Calculated properties

r2SCAN+U run on MnO4V (Cmcm) finished: B_0 = 104 GPa
anisotropic Eliashberg theory in r2SCAN run on CsCl-type MgRh (Pm-3m) finished: anisotropic Eliashberg Tc with the r2SCAN functional (incl. SOC correction, if any) = 0.0 K
r2SCAN run on Ge2InTb2 (P4/mbm) finished: heat of formation = -0.83 eV per atom
r2SCAN+DMFT at 600 K with no U on the anions, paramagnetic, at long wavelengths run on Ni9O10Zn (P-1) finished: DMFT refractive index n in the long-wavelength limit = 1.99